Computed values

We ran r²SCAN (VASP) on interstitial chromium at an intrinsic stacking fault on the (111) plane of cubic germanium (space group Fd-3m, no. 227) (charge state +1) and found that its net atomic charge of Cr from Bader analysis, lowest-energy site in the fault is 0.8 e, its distance from Cr to its nearest Ge neighbour at the most energetically favourable site in the fault is 2.692 angstrom, its Bader charge on Cr in the bulk-like region far from the fault is 0.7 e and its distance from Cr to its nearest Ge neighbor in the bulk-like region far from the fault is 2.574 angstrom. We ran rev-vdW-DF2 on single Cr atom on suspended single-layer 1H-TaS2 with one V_S in the top face (at the site where it settles coming from above) and found that its q_Bader(Cr) is 0.53 e, its shortest Cr-S distance is 2.32 angstrom and its shortest Cr-Ta distance is 2.70 angstrom. When one Cr atom on free-standing nanoporous graphene with a F-terminated one-ring pore (6 C atoms removed, 6 rim atoms each bonded to one F) (at its final position after adsorption) is calculated with r²SCAN+rVV10, the q_Bader(Cr) is 0.92 e, the Cr magnetic moment (Hirshfeld) is 4.18 Bohr magnetons, the total spin moment of the cell is 4 Bohr magnetons and the shortest Cr-C distance is 1.95 angstrom. When Cr substituting for Al (Cr_Al) in cubic scandium trialuminide (space group Pm-3m, no. 221) is calculated with r²SCAN, the Cr Bader charge is -0.17 e, the Cr magnetic moment is 3.56 Bohr magnetons, the relaxation volume is 2.3 Å^3, the minimum Cr-Al distance is 2.84 angstrom and the minimum Cr-Sc distance is 2.94 angstrom. We ran r²SCAN+rVV10 on Cr (single atom) / free-standing pristine hexagonal SiO2 bilayer (at its final position after adsorption) and found that its q_Bader(Cr) is 0.09 e, its Cr magnetic moment (Hirshfeld) is 5.76 Bohr magnetons, its total spin moment of the cell is 6 Bohr magnetons, its shortest Cr-O distance is 3.50 angstrom and its shortest Cr-Si distance is 4.17 angstrom. When one Cr atom on free-standing monolayer h-BN with a 21.8° tilt boundary of pentagons and heptagons, with N-N bonds (where it lands from above) is calculated with r²SCAN+rVV10, the q_Bader(Cr) is 0.11 e, the Cr magnetic moment (Hirshfeld) is 5.62 Bohr magnetons, the total spin moment of the cell is 6 Bohr magnetons, the shortest Cr-N distance is 2.56 angstrom and the shortest Cr-B distance is 2.90 angstrom.